α-quartz germania (space group P3221)
functional: r2SCAN
calculated band gap E_g: 3.86 eV
experimental value: band gap = 6.6 eV (hexagonal, quartz type)

low quartz (silicon dioxide), (0001) facet, 7.3 Å film
functional: HSE06@PBE
calculated band gap E_g: 5.52 eV
experimental value: bulk SiO2 (quartz, P3121): band gap = 9.0 eV (approximate)

orthorhombic Ca4InAuN2 (space group Amm2)
functional: r2SCAN+D4
calculated band gap E_g: 0.00 eV

Mg3ZnS3Te (space group Amm2)
functional: LDA
calculated band gap E_g: 1.50 eV